Computed values

[MACE-MPA-0 (machine-learned potential)] In2ZnZrN4 (Pm): modulus of rigidity (Hill average) = 44.18 GPa, E_VRH = 117.5 GPa, Hill-averaged Poisson ratio = 0.330, vL (polycrystal) = 5.357 km s⁻¹, polycrystalline transverse sound velocity = 2.701 km s⁻¹, Debye temperature from elastic constants = 364.3 K
[DFT (LDA)] CdRhPdZn (F-43m, cubic): min. optical phonon freq. at Γ (imag. as negative) = 159.1 cm^-1
[DFT (PBEsol)] BaPdCdGa (R3m, rhombohedral), uniaxial strain ∥ [0001]: +2% (remark: without LO-TO splitting): highest optical phonon frequency at Γ = 178 cm^-1
[DFT (r2SCAN)] TaTi2SiC4 (P3m1, trigonal), uniaxial strain ∥ [0001]: -0.8%: calculated band gap = 0.00 eV
[LDA+SOC] Na2ThP2 (P-3m1, trigonal): calculated band gap = 1.31 eV
[PET-MAD-S 1.6 (machine-learned potential)] TiSiC2 (Pmn21): modulus of rigidity (Hill average) = 90.88 GPa, E_VRH = 232.9 GPa, Hill-averaged Poisson ratio = 0.281, vL (polycrystal) = 9.159 km s⁻¹, polycrystalline transverse sound velocity = 5.053 km s⁻¹, Debye temperature from elastic constants = 739.3 K
[DFT (PBEsol)] YGe2NbO8 (I-4m2, tetragonal): hole effective mass (harmonic mean over directions) = 2.578 m_e, modulus of rigidity (Hill average) = 80.21 GPa, E_VRH = 211.2 GPa, single-crystal elastic constant C11 = 337.4 GPa, single-crystal elastic constant C12 = 68.32 GPa
[DFT (PBEsol)] CaYS2 (P4/mmm): K0 = 83 GPa
[hybrid DFT (HSE06)] ordered GdCoSi1.5Ge1.5 (C2, monoclinic): volume per atom = 16.5 A^3/atom
[HSEsol] LiZrBi (P4/nmm, tetragonal), lattice parameters set to ScZrBi values: density of electronic states g(E) within roughly 0.2 eV on either side of the Fermi level = 0.607 states/eV per atom
[DFT (PBEsol)] Zn2LaCu (F-43m, cubic): min. optical phonon freq. at Γ (imag. as negative) = 85.90 cm^-1
[PET-MAD-S 1.6+D3(BJ) (machine-learned potential)] MgBi2Te4 (R-3m, rhombohedral): ΔEf = -0.50 eV/atom
[hybrid DFT (HSE06)] Ti6PtAs2 (P-62m, hexagonal): density of electronic states g(E) within roughly 0.2 eV on either side of the Fermi level = 0.533 states/eV per atom
[DFT (LDA)] InCuHfSe3 (Cmcm, orthorhombic) (remark: doubtful: it includes the strain energy of another functional's geometry): ΔEf = -0.80 eV/atom
[DFT (LDA)] Cd2SnGeN4 (I-4): calculated band gap = 0.59 eV
[DFT (PBEsol)] L10 NiFe, [001], [100] shear strain component = +3.6%: density of electronic states g(E) within roughly 0.2 eV on either side of the Fermi level = 0.636 states/eV per atom, avg. Fermi velocity vF = 4.486 10⁵ m/s, DOS spin polarization near EF = -33.52 %, max. atomic spin moment ms = 2.608 Bohr magnetons, strain energy = 6.371 meV per atom, σ_shear = 5.172 GPa [experimental value: unstrained Fe0.5Ni0.5 (alloy, Fm-3m): ordered moment = 2.54 μB (single crystal, for Fe, 300 K, disordered, neutron scattering)]